Calculated properties

We ran HISS on Sn2GeC5 (space group P3m1) and found that its average volume per atom is 12.2 Å^3/atom.
We ran r²SCAN+SOC on GaInLi2Se4 (space group I-42m) and found that its average volume per atom is 24.5 Å^3/atom.
When NbTaW (space group Imma) is calculated with r²SCAN+rVV10, the average volume per atom is 18.0 Å^3/atom.
When TiNb2Al9 (space group Fmmm) is calculated with GGA-PBEsol, the average volume per atom is 15.6 Å^3/atom.
We ran SOGGA on PbRu2O6 (space group P-31m) and found that its average volume per atom is 13.1 Å^3/atom.
We ran GGA-PBEsol on Na2LiH3I2ClBr3 (space group P1) and found that its average volume per atom is 28.1 Å^3/atom.
We ran r²SCAN on Sn7C (space group P-43m) and found that its average volume per atom is 29.7 Å^3/atom.
When WCrV (space group Fmm2) is calculated with BEEF-vdW, the average volume per atom is 13.7 Å^3/atom.